DFT results

According to r2SCAN, the Cl_O defect in amorphous InGaZnO4 with a low mass density of 5.24 g cm⁻³ (charge +1, as a chloride ion, with Cl bonded to Ga at 2.30 Å, Ga at 2.34 Å) (remark: a learned potential made the glass) has a highest harmonic wavenumber of the defect's atoms, with the host held of 288 cm-1 and a Bader charge of that Cl of -0.63 e.